{"compound": "SrPd₃Hf₄O₁₂", "space_group": "Im-3", "method": "r2SCAN", "electron density of states mass [m_e]": 3.1, "effective density of conduction states at 300 K [per cm³]": 1.4e+20, "distance to the next conduction band [eV]": 0.00, "hole mass [m_e]": 7.3, "hole density of states mass [m_e]": 12, "effective density of valence states at 300 K [per cm³]": 1.1e+21}
{"compound": "Na₃Cr₂MoO₆", "space_group": "C2/m", "method": "r2SCAN+U", "electron density of states mass [m_e]": 2.4, "effective density of conduction states at 300 K [per cm³]": 9.6e+19, "distance to the next conduction band of its spin [eV]": 0.23, "distance to the conduction bottom of the other spin [eV]": 0.85, "hole mass [m_e]": 2.8, "hole density of states mass [m_e]": 2.3}
{"compound": "Cs₄Rb₂Zn₂O₅", "space_group": "C2/m", "method": "r2SCAN", "electron density of states mass [m_e]": 0.40, "effective density of conduction states at 300 K [per cm³]": 6.4e+18, "distance to the next conduction band [eV]": 1.22, "hole mass [m_e]": 14, "hole density of states mass [m_e]": 13, "effective density of valence states at 300 K [per cm³]": 1.2e+21}
{"compound": "BaSrCaBr₆", "space_group": "P-31c", "method": "r2SCAN+rVV10", "electron density of states mass [m_e]": 0.38, "effective density of conduction states at 300 K [per cm³]": 5.9e+18, "distance to the next conduction band [eV]": 0.58, "hole mass [m_e]": 2.8, "hole density of states mass [m_e]": 4.5, "effective density of valence states at 300 K [per cm³]": 2.4e+20}
{"compound": "KYTeS", "space_group": "R3m", "method": "r2SCAN+rVV10", "electron density of states mass [m_e]": 1.5, "effective density of conduction states at 300 K [per cm³]": 4.6e+19, "distance to the next conduction band [eV]": 2.03, "hole mass [m_e]": 0.66, "hole density of states mass [m_e]": 1.4, "effective density of valence states at 300 K [per cm³]": 4.1e+19}
{"compound": "Cs₃YSb₂", "space_group": "Ibam", "method": "r2SCAN+rVV10", "electron density of states mass [m_e]": 0.52, "effective density of conduction states at 300 K [per cm³]": 9.4e+18, "distance to the next conduction band [eV]": 0.26, "hole mass [m_e]": 0.74, "hole density of states mass [m_e]": 1.1, "effective density of valence states at 300 K [per cm³]": 2.9e+19}
{"compound": "double perovskite Ca₂FeOsO₆", "method": "r2SCAN+U", "electron density of states mass [m_e]": 1.9, "effective density of conduction states at 300 K [per cm³]": 6.5e+19, "distance to the next conduction band of its spin [eV]": 0.02, "distance to the conduction bottom of the other spin [eV]": 0.33, "hole mass [m_e]": 3.0, "hole density of states mass [m_e]": 5.4}
{"compound": "V₃(PO₄)₂ (vanadium(II) phosphate)", "space_group": "P2₁/c", "method": "r2SCAN+U", "electron density of states mass [m_e]": 0.76, "effective density of conduction states at 300 K [per cm³]": 1.7e+19, "distance to the next conduction band of its spin [eV]": 0.10, "hole mass [m_e]": 21, "hole density of states mass [m_e]": 13, "effective density of valence states at 300 K [per cm³]": 1.2e+21}
{"compound": "Sc4Ti3O12", "space_group": "P1", "method": "r2SCAN", "electron density of states mass [m_e]": 4.2, "effective density of conduction states at 300 K [per cm³]": 2.2e+20, "distance to the next conduction band [eV]": 0.09, "hole mass [m_e]": 3.1, "hole density of states mass [m_e]": 4.2, "effective density of valence states at 300 K [per cm³]": 2.2e+20}
{"compound": "RbLaSe₂", "space_group": "P6₃/mmc", "method": "r2SCAN+rVV10", "electron density of states mass [m_e]": 1.6, "effective density of conduction states at 300 K [per cm³]": 4.9e+19, "distance to the next conduction band [eV]": 0.22, "hole mass [m_e]": 1.7, "hole density of states mass [m_e]": 7.7, "effective density of valence states at 300 K [per cm³]": 5.3e+20}
{"compound": "Cd₂UOsO₈", "space_group": "Cmmm", "method": "r2SCAN", "electron density of states mass [m_e]": 4.4, "effective density of conduction states at 300 K [per cm³]": 2.3e+20, "distance to the next conduction band [eV]": 0.15, "hole mass [m_e]": 2.2, "hole density of states mass [m_e]": 3.2, "effective density of valence states at 300 K [per cm³]": 1.5e+20}
{"compound": "Rb2AgAu3I8", "space_group": "C2/c", "method": "r2SCAN+rVV10", "electron density of states mass [m_e]": 1.2, "effective density of conduction states at 300 K [per cm³]": 3.2e+19, "distance to the next conduction band [eV]": 0.12, "hole mass [m_e]": 1.1, "hole density of states mass [m_e]": 3.0, "effective density of valence states at 300 K [per cm³]": 1.3e+20}
{"compound": "Li₂U₄W₄O₂₅", "space_group": "C2/c", "method": "r2SCAN", "electron density of states mass [m_e]": 35, "effective density of conduction states at 300 K [per cm³]": 5.3e+21, "distance to the next conduction band [eV]": 0.00, "hole mass [m_e]": 25, "hole density of states mass [m_e]": 14, "effective density of valence states at 300 K [per cm³]": 1.2e+21}
{"compound": "C3H14N2O11S2U", "space_group": "P2/c", "method": "r2SCAN+rVV10", "electron density of states mass [m_e]": 44, "effective density of conduction states at 300 K [per cm³]": 7.4e+21, "distance to the next conduction band [eV]": 0.00, "hole mass [m_e]": 8.2, "hole density of states mass [m_e]": 8.2, "effective density of valence states at 300 K [per cm³]": 5.9e+20}
{"compound": "AgTcH2F8", "space_group": "P-1", "method": "r2SCAN+rVV10", "electron density of states mass [m_e]": 16, "effective density of conduction states at 300 K [per cm³]": 1.6e+21, "distance to the next conduction band of its spin [eV]": 3.50, "distance to the conduction bottom of the other spin [eV]": 0.86, "hole mass [m_e]": 4.2, "hole density of states mass [m_e]": 3.6}
{"compound": "Nd3NbO7", "space_group": "Cmcm", "method": "r2SCAN", "electron density of states mass [m_e]": 7.3, "effective density of conduction states at 300 K [per cm³]": 5e+20, "distance to the next conduction band [eV]": 0.18, "hole mass [m_e]": 1.9, "hole density of states mass [m_e]": 2.4, "effective density of valence states at 300 K [per cm³]": 9.2e+19}